First-principles data

cobalt scandium bromide CoSc<sub>7</sub>Br<sub>12</sub> (space group R-3) by r2SCAN with spin–orbit coupling (remark: The undoped crystal's own electrons and holes change the coefficient by 10 μV/K or more up to 10¹⁹ per cm³ at 300 K, up to 10²¹ at 600 K and up to 10²¹ at 900 K, and the second set's often at heavier doping and lower temperature too. Those values hang on the gap, and on giving electrons and holes the same relaxation time. r2SCAN usually makes a gap too narrow. HSE06 gives these bands a gap of 0.64 eV) → 300 K conductivity-to-relaxation-time ratio (undoped) 0.11 ×10¹⁸ per Ω m s, 600 K conductivity-to-relaxation-time ratio (undoped) 1.1 ×10¹⁸ per Ω m s, 900 K conductivity-to-relaxation-time ratio (undoped) 2.3 ×10¹⁸ per Ω m s